## rhombohedral Cu2CoLa [R3m, No. 160]
GGA-PBEsol results
mean atomic volume: 17.4 Å^3/atom

## tetragonal AlHf2 [I4/mcm, No. 140]
GGA-PBEsol results
mean atomic volume: 19.8 Å^3/atom

## cubic HgCu2Zr [Fm-3m, No. 225]
GGA-PBEsol results
remark: without LO-TO splitting
ω_max(Γ): 204 cm⁻¹

## hexagonal AlZnMo4C2 [P-6m2, No. 187]
optB88-vdW results
DOS within ~0.2 eV of E_F: 0.503 states/eV per atom

## tetragonal Zn4Cu6VTa [I4/mmm, No. 139], external pressure of 20 GPa
HSE results
remark: doubtful: it relaxed to a cell whose proportions differ from the given one's by over 8%
mean atomic volume: 11.8 Å^3/atom

## trigonal RuOF [P3m1, No. 156]
rVV10 results
DOS within ~0.2 eV of E_F: 0.464 states/eV per atom
average Fermi velocity: 0.933 10⁵ m/s
spin polarization P close to the Fermi level: 33.27 %
largest local spin magnetic moment μ_spin: 0.586 Bohr magnetons

## cubic Ca3PBr3 [Pm-3m, No. 221], -1% axial strain in the [001] direction
r²SCAN results
crystal density: 3.242 g/cm^3
mean nearest-neighbour distance: 2.908 Å
minimum distance from Ca to its nearest neighbors: 2.903 Å
distance from calcium to the furthest atom in its first coordination sphere: 2.936 Å
average Poisson strain: 0.125 %

## PdAuSn2 [P-3m1]
AM05 results
remark: doubtful
average Fermi velocity: 9.306 10⁵ m/s